Computed values

Formula	Space group	Case	Theory	Remark	Result
MoSTe	-	sheet, +1% biaxial strain in its plane	HSE06@PBE	-	computed E$_g$^dir 1.866 eV
alpha-BeCl$_2$	-	-	PBE+D3(BJ)	without LO-TO splitting	ω$_{max}$(Γ) 692 1/cm
ReSTe$_3$W	-	atomically thin sheet	DFT-PBEsol	-	work function 4.54 eV
NbO$_8$Zr$_3$	P-4m2	-	DFT-PBE	doubtful	average DOS within approximately ±0.4 eV of the Fermi level 0.252 states/eV per atom